First-principles data

compound	space group	system	theory	remark	result
Hf3RuZn2	P4/mmm	-	GGA-PBEsol	without LO-TO splitting	top zone-centre optical mode 185 cm-1
powellite (CaMoO4)	-	(001) face, 8.5-Å-thick slab	PET-MAD-S 1.6 (machine-learned potential)	-	surface energy γ 0.54 J/m2
NdP5	P21/m	(001) surface, 10.4 Å film	GGA-PBEsol	-	nearest-neighbor distance averaged over all atoms 2.307 Å; extent of the slab's atomic coordinates along the surface normal 10.14 Å; separation of the closest pair of atoms 2.206 Å
MgAg2SiTe2S2	C2	-	optB88-vdW	-	mean atomic volume 26.4 Å³/atom